DFT results

Task: estimate the DD-PBE0 result for low-density amorphous InGaZnO4 (mass density 5.24 g/cm³) containing an O_i defect (at a site where it rests at charge 0 as a peroxide ion, with O bonded to Zn at 1.96 Å, Zn at 2.10 Å, In at 2.23 Å, and O bonded to Zn at 2.01 Å, In at 2.32 Å, Fermi level at the conduction band minimum, against ½O2) (remark: a learned potential made the glass; not checked against measurements, and a related check on crystals missed; one site in one model).
Answer: E^f (q = 0) 0.85 eV and E^f (q = -2) -2.06 eV